Computed values

We ran r2SCAN+rVV10 with independent particles and HSE06's gap, at 589 nm on Cs2PdS2 in Immm and found that its double refraction at 589 nm (if that is longer than the direct-gap wavelength) is 0.760 and its refractive index at 589 nm (for photon energies below the direct gap) is 2.49. We ran r2SCAN with independent particles and HSE06's gap, at 589 nm on Sr2ZrTeO6 in R-3 and found that its double refraction at 589 nm (if that is longer than the direct-gap wavelength) is 0.013 and its refractive index at 589 nm (for photon energies below the direct gap) is 2.38. We ran r2SCAN+rVV10 with independent particles and HSE06's gap, at 589 nm on rubidium zinc oxide (Rb4ZnO3) in P-1 and found that its double refraction at 589 nm (if that is longer than the direct-gap wavelength) is 0.085 and its refractive index at 589 nm (for photon energies below the direct gap) is 1.81. We ran r2SCAN with independent particles and HSE06's gap, at 589 nm on Ba3Ti2O7 in I4/mmm and found that its double refraction at 589 nm (if that is longer than the direct-gap wavelength) is 0.043 and its refractive index at 589 nm (for photon energies below the direct gap) is 2.26. When Li2CaTeI2 in R3m is calculated with r2SCAN+rVV10 with independent particles and HSE06's gap, at 589 nm, the double refraction at 589 nm (if that is longer than the direct-gap wavelength) is 0.018 and the refractive index at 589 nm (for photon energies below the direct gap) is 2.10. When NaCuCO3 in Pnma is calculated with r2SCAN+rVV10 with independent particles and HSE06's gap, at 589 nm, the double refraction at 589 nm (if that is longer than the direct-gap wavelength) is 0.297 and the refractive index at 589 nm (for photon energies below the direct gap) is 1.91. When SnI3Cl3 in P-1 is calculated with r2SCAN+rVV10 with independent particles and HSE06's gap, at 589 nm, the double refraction at 589 nm (if that is longer than the direct-gap wavelength) is 0.792 and the refractive index at 589 nm (for photon energies below the direct gap) is 2.54. We ran r2SCAN with independent particles and HSE06's gap, at 589 nm on orthorhombic ZnGeN2 in Pna21 and found that its double refraction at 589 nm (if that is longer than the direct-gap wavelength) is 0.023 and its refractive index at 589 nm (for photon energies below the direct gap) is 2.31. When CaSn(AsO4)2 in C2/m is calculated with r2SCAN with independent particles and HSE06's gap, at 589 nm, the double refraction at 589 nm (if that is longer than the direct-gap wavelength) is 0.059 and the refractive index at 589 nm (for photon energies below the direct gap) is 1.78. When Zr2SnO5 in P21/c is calculated with r2SCAN with independent particles and HSE06's gap, at 589 nm, the double refraction at 589 nm (if that is longer than the direct-gap wavelength) is 0.078 and the refractive index at 589 nm (for photon energies below the direct gap) is 2.44. We ran r2SCAN+rVV10 with independent particles and HSE06's gap, at 589 nm on Hg3Ta2O2F8 in P-1 and found that its double refraction at 589 nm (if that is longer than the direct-gap wavelength) is 1.779 and its refractive index at 589 nm (for photon energies below the direct gap) is 2.59. When K4CaZnTe4 in I222 is calculated with r2SCAN with independent particles and HSE06's gap, at 589 nm, the double refraction at 589 nm (if that is longer than the direct-gap wavelength) is 0.081 and the refractive index at 589 nm (for photon energies below the direct gap) is 2.25. When Rb2AgScCl6 in Fm-3m is calculated with r2SCAN+rVV10 with independent particles and HSE06's gap, at 589 nm, the double refraction at 589 nm (if that is longer than the direct-gap wavelength) is 0.000 and the refractive index at 589 nm (for photon energies below the direct gap) is 1.80. When Cs6S3Br7 in P2 is calculated with r2SCAN+rVV10 with independent particles and HSE06's gap, at 589 nm, the double refraction at 589 nm (if that is longer than the direct-gap wavelength) is 0.334 and the refractive index at 589 nm (for photon energies below the direct gap) is 1.97. When Cd3Ga4MoO12 in Ia-3 is calculated with r2SCAN with independent particles and HSE06's gap, at 589 nm, the double refraction at 589 nm (if that is longer than the direct-gap wavelength) is 0.000 and the refractive index at 589 nm (for photon energies below the direct gap) is 2.32. We ran r2SCAN with independent particles and HSE06's gap, at 589 nm on GeNb2O6 in Cc and found that its double refraction at 589 nm (if that is longer than the direct-gap wavelength) is 0.215 and its refractive index at 589 nm (for photon energies below the direct gap) is 2.52. We ran r2SCAN+rVV10 with independent particles and HSE06's gap, at 589 nm on CsBrCl4 in C2/m and found that its double refraction at 589 nm (if that is longer than the direct-gap wavelength) is 0.784 and its refractive index at 589 nm (for photon energies below the direct gap) is 2.04. When TiOBr2 in Imm2 is calculated with r2SCAN+rVV10 with independent particles and HSE06's gap, at 589 nm, the double refraction at 589 nm (if that is longer than the direct-gap wavelength) is 0.213 and the refractive index at 589 nm (for photon energies below the direct gap) is 2.39. When KSb(PO4)2 in R-3 is calculated with r2SCAN with independent particles and HSE06's gap, at 589 nm, the double refraction at 589 nm (if that is longer than the direct-gap wavelength) is 0.054 and the refractive index at 589 nm (for photon energies below the direct gap) is 1.64. We ran r2SCAN with independent particles and HSE06's gap, at 589 nm on Zn6Ge3Se5S7 in P2221 and found that its double refraction at 589 nm (if that is longer than the direct-gap wavelength) is 0.017 and its refractive index at 589 nm (for photon energies below the direct gap) is 2.70. We ran r2SCAN+rVV10 with independent particles and HSE06's gap, at 589 nm on cesium tin sulfide (Cs2Sn2S5) in P-43m and found that its double refraction at 589 nm (if that is longer than the direct-gap wavelength) is 0.000 and its refractive index at 589 nm (for photon energies below the direct gap) is 2.04. When mercury gallium tin fluoride (Hg3GaSn2F9) in P-1 is calculated with r2SCAN with independent particles and HSE06's gap, at 589 nm, the double refraction at 589 nm (if that is longer than the direct-gap wavelength) is 0.919 and the refractive index at 589 nm (for photon energies below the direct gap) is 2.26. We ran r2SCAN with independent particles and HSE06's gap, at 589 nm on cubic double perovskite Ba2CaMoO6 and found that its double refraction at 589 nm (if that is longer than the direct-gap wavelength) is 0.000 and its refractive index at 589 nm (for photon energies below the direct gap) is 2.22. We ran r2SCAN with independent particles and HSE06's gap, at 589 nm on Sr5Hg7Ti12O36 in Immm and found that its double refraction at 589 nm (if that is longer than the direct-gap wavelength) is 0.082. When potassium gold sulfide (KAuS) in Cmcm is calculated with r2SCAN+rVV10 with independent particles and HSE06's gap, at 589 nm, the double refraction at 589 nm (if that is longer than the direct-gap wavelength) is 0.473 and the refractive index at 589 nm (for photon energies below the direct gap) is 2.33. When HgAsO3 in P-31m is calculated with r2SCAN with independent particles and HSE06's gap, at 589 nm, the double refraction at 589 nm (if that is longer than the direct-gap wavelength) is 0.348 and the refractive index at 589 nm (for photon energies below the direct gap) is 2.09. We ran r2SCAN with independent particles and HSE06's gap, at 589 nm on KAsP2O8 in P-3 and found that its double refraction at 589 nm (if that is longer than the direct-gap wavelength) is 0.053 and its refractive index at 589 nm (for photon energies below the direct gap) is 1.65. We ran r2SCAN with independent particles and HSE06's gap, at 589 nm on Ba3Ti3O6(BO3)2 in P-62m and found that its double refraction at 589 nm (if that is longer than the direct-gap wavelength) is 0.156 and its refractive index at 589 nm (for photon energies below the direct gap) is 2.11. When cesium fluoride (CsF3) in R-3m is calculated with r2SCAN with independent particles and HSE06's gap, at 589 nm, the double refraction at 589 nm (if that is longer than the direct-gap wavelength) is 1.175 and the refractive index at 589 nm (for photon energies below the direct gap) is 1.90. When Rb2OTe in P31m is calculated with r2SCAN with independent particles and HSE06's gap, at 589 nm, the double refraction at 589 nm (if that is longer than the direct-gap wavelength) is 0.056 and the refractive index at 589 nm (for photon energies below the direct gap) is 2.07. When K2S in Fm-3m is calculated with r2SCAN+rVV10 with independent particles and HSE06's gap, at 589 nm, the double refraction at 589 nm (if that is longer than the direct-gap wavelength) is 0.000 and the refractive index at 589 nm (for photon energies below the direct gap) is 1.82. We ran r2SCAN with independent particles and HSE06's gap, at 589 nm on Ba2ZnMoO6 in Fm-3m and found that its double refraction at 589 nm (if that is longer than the direct-gap wavelength) is 0.000 and its refractive index at 589 nm (for photon energies below the direct gap) is 2.34.